* the reaction WOF4* → WOF3* + F* on Si-terminated tetragonal WSi2(112) precovered with 5.6 I per nm², 1.24 nm² cell: rev-vdW-DF2 (remark: the layer has a lower arrangement that the search missed; the surface itself rearranges; the layer rearranges into a higher form than its reference, and a lower one may exist; may include a further rebuilding of the surface) TS W···F distance (bond cleavage) 2.60 Å, imaginary frequency of the transition state (magnitude, rigid slab) 40 1/cm, Q_ads^TS (Bader, net) -0.74 e, ΔZPE‡ (forward) -0.03 eV